- dysprosium titanium germanide (DyTiGe), slab cut parallel to the (001) plane, approx. thickness 8 Å, Sc instead of the outermost Dy: HSEsol D(E) averaged from about 0.2 eV below to about 0.2 eV above EF 0.264 states/eV per atom, spin polarization P close to the Fermi level 46.06 %, largest local magnetic moment (spin contribution) 0.766 Bohr magnetons
- Co-Pd-Ni compound Co6PdNi (P3m1): HSE (remark: doubtful: the run may have ended in a false, metastable or unconverged electronic or spin state) D(E) averaged from about 0.2 eV below to about 0.2 eV above EF 0.326 states/eV per atom, spin polarization P close to the Fermi level -36.29 %, largest local magnetic moment (spin contribution) 2.157 Bohr magnetons
- CaCuBi, (110) film, about 9 Å thick, with Ba for the outermost Ca: GGA-PBEsol D(E) averaged from about 0.2 eV below to about 0.2 eV above EF 0.217 states/eV per atom
- nickel tin antimonide (Ni2SnSb) (Pbcm), (010)-oriented surface, 10.2-Å-thick slab: r²SCAN D(E) averaged from about 0.2 eV below to about 0.2 eV above EF 0.562 states/eV per atom
- strontium palladium phosphide (SrPdP) (P-6m2), (11-20)-oriented surface, 10.2-Å-thick slab: BLYP D(E) averaged from about 0.2 eV below to about 0.2 eV above EF 0.588 states/eV per atom
- La-Ni compound La2Ni (C2/m), (110)-oriented surface, 3.5-Å-thick slab: HSE D(E) averaged from about 0.2 eV below to about 0.2 eV above EF 0.807 states/eV per atom
- Hf2ZnIn (P4/mmm), (110) surface, 4.3 Å film: GGA-PBEsol D(E) averaged from about 0.2 eV below to about 0.2 eV above EF 1.710 states/eV per atom
- Ru2GeSn(110) surface (P4/mmm), 4.4-Å-thick slab: optB88-vdW D(E) averaged from about 0.2 eV below to about 0.2 eV above EF 1.549 states/eV per atom